Computed values

r2SCAN+rVV10 gives orthorhombic Ba(ClO<sub>4</sub>)<sub>2</sub> in Fddd (remark: or more) an effective hole mass m<sub>h</sub>* along the direction of largest mass of 50 m_e.
r2SCAN+rVV10 predicts that rhombohedral GeAs<sub>2</sub>S<sub>6</sub> in R3 has an effective hole mass m<sub>h</sub>* along the direction of largest mass of 3.00 m_e, an energy separation to the next band at the valence band maximum of 0.43 eV, a closest approach in energy of the top valence band to the next lower band around the VBM of 0.32 eV and an absolute VBM offset between spin channels of 0.00 eV.
DFT-r2SCAN predicts that trigonal PbSn<sub>3</sub>O<sub>8</sub> in P3<sub>2</sub>21 (remark: or more) has an effective hole mass m<sub>h</sub>* along the direction of largest mass of 50 m_e.
r2SCAN+rVV10 predicts that rhombohedral CaAl<sub>2</sub>Se<sub>2</sub>S<sub>2</sub> in R-3m (remark: or more) has an effective hole mass m<sub>h</sub>* along the direction of largest mass of 50 m_e.
r2SCAN+rVV10 gives trigonal ordered CdTe<sub>0.8</sub>Se<sub>0.2</sub> in P3m1 (remark: or more) an effective hole mass m<sub>h</sub>* along the direction of largest mass of 50 m_e.
r2SCAN+rVV10 gives Al5As3S3 in Pmm2 (remark: or more) an effective hole mass m<sub>h</sub>* along the direction of largest mass of 50 m_e.
DFT-r2SCAN gives monoclinic IrSb<sub>2</sub> in P2<sub>1</sub>/c an effective hole mass m<sub>h</sub>* along the direction of largest mass of 0.88 m_e, an energy separation to the next band at the valence band maximum of 0.85 eV, a closest approach in energy of the top valence band to the next lower band around the VBM of 0.47 eV and an absolute VBM offset between spin channels of 0.00 eV.
DFT-r2SCAN gives Ba2ZnTeO6 in C2/m an effective hole mass m<sub>h</sub>* along the direction of largest mass of 4.36 m_e, an energy separation to the next band at the valence band maximum of 0.12 eV, a closest approach in energy of the top valence band to the next lower band around the VBM of 0.04 eV and an absolute VBM offset between spin channels of 0.00 eV.